SnMnNa2I6 [R3] | PBEsol+DMFT | largest lasting magnetic moment of any d shell in the paramagnetic regime: 4.872 μB | largest instantaneous d-shell magnetic moment: 4.886 μB
Rh2MgSi [P4/mmm] | PBEsol+DMFT | largest lasting magnetic moment of any d shell in the paramagnetic regime: 0.044 μB | largest instantaneous d-shell magnetic moment: 1.092 μB | mass enhancement factor: 1.080
PdTe (palladium monotelluride) [Cmcm] | PBEsol+DMFT | largest lasting magnetic moment of any d shell in the paramagnetic regime: 0.018 μB | largest instantaneous d-shell magnetic moment: 0.758 μB | mass enhancement factor: 1.032
NbCaNO2 [I4cm] | PBEsol+DMFT | largest lasting magnetic moment of any d shell in the paramagnetic regime: 0.000 μB | largest instantaneous d-shell magnetic moment: 1.455 μB
FePdNi2B2 [Fmm2] | PBEsol+DMFT (remark: not the ground state) | largest lasting magnetic moment of any d shell in the paramagnetic regime: 1.432 μB | largest instantaneous d-shell magnetic moment: 2.173 μB | mass enhancement factor: 2.523
Cu2Si2S3O3 [Pmm2] | PBEsol+DMFT | largest lasting magnetic moment of any d shell in the paramagnetic regime: 0.025 μB | largest instantaneous d-shell magnetic moment: 0.418 μB | mass enhancement factor: 1.013
MoLa6S12 [R-3] | PBEsol+DMFT | largest lasting magnetic moment of any d shell in the paramagnetic regime: 0.122 μB | largest instantaneous d-shell magnetic moment: 1.735 μB
LaYMn2Co2P4 [C222] | PBEsol+DMFT | largest lasting magnetic moment of any d shell in the paramagnetic regime: 0.275 μB | largest instantaneous d-shell magnetic moment: 1.894 μB | mass enhancement factor: 1.238
V3WC4 [Amm2] | PBEsol+DMFT | largest lasting magnetic moment of any d shell in the paramagnetic regime: 0.220 μB | largest instantaneous d-shell magnetic moment: 1.714 μB | mass enhancement factor: 1.209
ZnCo4Mn3 [R-3m] | PBEsol+DMFT | largest lasting magnetic moment of any d shell in the paramagnetic regime: 3.340 μB | largest instantaneous d-shell magnetic moment: 3.546 μB
MnP-type nickel monosilicide [Pnma], +0.75% uniaxial strain along [010] | PBEsol+DMFT | largest lasting magnetic moment of any d shell in the paramagnetic regime: 0.017 μB | largest instantaneous d-shell magnetic moment: 0.973 μB | mass enhancement factor: 1.109
Fe2Mn2ZrHfP4 [C222] | PBEsol+DMFT | largest lasting magnetic moment of any d shell in the paramagnetic regime: 0.213 μB | largest instantaneous d-shell magnetic moment: 1.799 μB | mass enhancement factor: 1.238
Pd3Co [P4/mmm] | PBEsol+DMFT | largest lasting magnetic moment of any d shell in the paramagnetic regime: 1.873 μB | largest instantaneous d-shell magnetic moment: 2.010 μB
CuAu-I-type MnPt, +0.8% uniaxial strain along [001] | PBEsol+DMFT | largest lasting magnetic moment of any d shell in the paramagnetic regime: 3.937 μB | largest instantaneous d-shell magnetic moment: 4.041 μB
1T-titanium diselenide, +3.6% uniaxial strain along [11-20], other dimensions held | PBEsol+DMFT | largest lasting magnetic moment of any d shell in the paramagnetic regime: 0.052 μB | largest instantaneous d-shell magnetic moment: 1.460 μB | mass enhancement factor: 1.098
BeMnGeSiAs4 [I-4] | PBEsol+DMFT | largest lasting magnetic moment of any d shell in the paramagnetic regime: 4.179 μB | largest instantaneous d-shell magnetic moment: 4.248 μB
B2 cobalt aluminide [Pm-3m] | PBEsol+DMFT | largest lasting magnetic moment of any d shell in the paramagnetic regime: 0.137 μB | largest instantaneous d-shell magnetic moment: 1.314 μB | mass enhancement factor: 1.381
CMo2 [P-3m1] | PBEsol+DMFT | largest lasting magnetic moment of any d shell in the paramagnetic regime: 0.075 μB | largest instantaneous d-shell magnetic moment: 1.750 μB | mass enhancement factor: 1.106
TiMn2S6 [P-3m1] | PBEsol+DMFT | largest lasting magnetic moment of any d shell in the paramagnetic regime: 3.163 μB | largest instantaneous d-shell magnetic moment: 3.397 μB
Ni8MoCr [P4/m] | PBEsol+DMFT | largest lasting magnetic moment of any d shell in the paramagnetic regime: 0.985 μB | largest instantaneous d-shell magnetic moment: 2.344 μB | mass enhancement factor: 1.659
CuCo2Nb3 [P-3m1] | PBEsol+DMFT | largest lasting magnetic moment of any d shell in the paramagnetic regime: 0.160 μB | largest instantaneous d-shell magnetic moment: 1.746 μB | mass enhancement factor: 1.265
FeGa2S4 (iron thiogallate) [P-42m], on the lattice of FeGa2Se4 | PBEsol+DMFT | largest lasting magnetic moment of any d shell in the paramagnetic regime: 3.830 μB | largest instantaneous d-shell magnetic moment: 3.859 μB
PdNi [R-3m], on the lattice of NiCu | PBEsol+DMFT | largest lasting magnetic moment of any d shell in the paramagnetic regime: 0.381 μB | largest instantaneous d-shell magnetic moment: 1.034 μB | mass enhancement factor: 2.053
HgPdS2 [P3m1], on the lattice of PtHgS2 | PBEsol+DMFT | largest lasting magnetic moment of any d shell in the paramagnetic regime: 0.034 μB | largest instantaneous d-shell magnetic moment: 1.023 μB
PtPdH6 [R-3] | PBEsol+DMFT | largest lasting magnetic moment of any d shell in the paramagnetic regime: 0.011 μB | largest instantaneous d-shell magnetic moment: 0.773 μB | mass enhancement factor: 1.016
Au2Mn [I4/mmm] | PBEsol+DMFT | largest lasting magnetic moment of any d shell in the paramagnetic regime: 3.900 μB | largest instantaneous d-shell magnetic moment: 3.987 μB
Ti3Zr [Cmmm] | PBEsol+DMFT | largest lasting magnetic moment of any d shell in the paramagnetic regime: 0.290 μB | largest instantaneous d-shell magnetic moment: 1.701 μB | mass enhancement factor: 1.233
Nb6CN2 [P312] | PBEsol+DMFT | largest lasting magnetic moment of any d shell in the paramagnetic regime: 0.070 μB | largest instantaneous d-shell magnetic moment: 1.682 μB | mass enhancement factor: 1.093
V2CuS4 [Imm2], at 20 GPa | PBEsol+DMFT | largest lasting magnetic moment of any d shell in the paramagnetic regime: 0.268 μB | largest instantaneous d-shell magnetic moment: 1.803 μB | mass enhancement factor: 1.245
MnCr2S4 (manganese thiochromite) [P-1], on the lattice of MnCr2Se4 | PBEsol+DMFT | largest lasting magnetic moment of any d shell in the paramagnetic regime: 4.707 μB | largest instantaneous d-shell magnetic moment: 4.740 μB
PtTiSi [P-62m] | PBEsol+DMFT | largest lasting magnetic moment of any d shell in the paramagnetic regime: 0.178 μB | largest instantaneous d-shell magnetic moment: 1.635 μB | mass enhancement factor: 1.164
MnS2 (manganese disulfide) [R-3m] | PBEsol+DMFT | largest lasting magnetic moment of any d shell in the paramagnetic regime: 2.913 μB | largest instantaneous d-shell magnetic moment: 3.184 μB